Task: estimate the r2SCAN on HSE06 geometries result for silver at the aluminum position in α-alumina (charge 0, spin 1, about C3 symmetry, nucleus: O with 3 Al at 1.84 to 1.99 Å and 1 Ag at 2.13 Å, 2.13 Å from the atom with the most spin, mean of 3 alike) (remark: in a test radical the isotropic part was over 25% off the all-electron value).
Answer: isotropic ¹⁷O hyperfine coupling a -31.9 MHz and axial ¹⁷O hyperfine coupling b (A∥ = a + 2b) -16.2 MHz

Q: What does hybrid DFT (HSE06) give for zirconium at the hafnium position complexed with titanium at the hafnium position in hafnium oxide (Pca21, No. 29) (charge -2, spin 1, about C1 symmetry, nucleus: O with 3 Hf at 2.11 to 2.17 Å and 1 Ti at 2.19 Å, 2.19 Å from the atom with the most spin) (remark: the electron may be partly the host's own)?
A: The isotropic ¹⁷O hyperfine coupling a is 2.19 MHz, the axial ¹⁷O hyperfine coupling b (A∥ = a + 2b) is 0.49 MHz, the quadrupole coupling eQVzz/h of ¹⁷O is -1.41 MHz, the field-gradient asymmetry η is 0.53, the net spin on the atom (in its Voronoi cell) is 0.031 electrons and the net s spin on the atom (in its PAW sphere) is -0.001 electrons.